Computed values

## Li4AgBr5 [R3m, no. 160]
r2SCAN meta-GGA results
frequency of the lowest Γ-point optical mode (negative values denote imaginary frequencies): 15.94 1/cm
average high-frequency dielectric constant: 2.887
long-wavelength index of refraction (isotropic average): 1.699
ne − no: -0.003